First-principles data

monoclinic ZrO2 (space group P21/c), In on Zr's site, charge 0, spin 1/2, about C1 symmetry, nucleus: O with 2 Zr at 2.09 to 2.13 Å and 1 O at 2.33 Å, with the most spin by HSE06 (remark: a lower, rearranged state exists) → principal ¹⁷O hyperfine value (smallest in size) 53.4 MHz, principal ¹⁷O hyperfine value (middle in size) 55.0 MHz, principal ¹⁷O hyperfine value (largest in size) -249 MHz, core-polarization part of the isotropic ¹⁷O hyperfine coupling 87.0 MHz
rock-salt MgO, complex of a vacancy on the magnesium sublattice and a substitutional nitrogen impurity at the oxygen site, charge +1, spin 1, about Cs symmetry, nucleus: O with 5 Mg at 2.00 to 2.07 Å, 2.97 Å from the atom with the most spin by HSE06 → principal ¹⁷O hyperfine value (smallest in size) -0.64 MHz, principal ¹⁷O hyperfine value (middle in size) -0.67 MHz, principal ¹⁷O hyperfine value (largest in size) -4.87 MHz, core-polarization part of the isotropic ¹⁷O hyperfine coupling 0.90 MHz
monoclinic HfO2, complex of the hydrogen interstitial and a substitutional yttrium impurity at the hafnium site, charge +1, spin 1/2, about C1 symmetry, nucleus: O with 3 Hf at 2.04 to 2.16 Å, 2.71 Å from the atom with the most spin by HSE06 → principal ¹⁷O hyperfine value (smallest in size) -0.18 MHz, principal ¹⁷O hyperfine value (middle in size) 0.21 MHz, principal ¹⁷O hyperfine value (largest in size) -37.8 MHz, core-polarization part of the isotropic ¹⁷O hyperfine coupling 10.6 MHz
α-Al2O3 (space group R-3c, no. 167), complex of a vacancy on the oxygen sublattice and a substitutional yttrium impurity at the aluminum site, charge +1, spin 1/2, about C1 symmetry, nucleus: O with 4 Al at 1.87 to 1.96 Å, 3.29 Å from the atom with the most spin by HSE06 → principal ¹⁷O hyperfine value (smallest in size) -25.4 MHz, principal ¹⁷O hyperfine value (middle in size) -25.5 MHz, principal ¹⁷O hyperfine value (largest in size) -43.3 MHz, core-polarization part of the isotropic ¹⁷O hyperfine coupling 4.21 MHz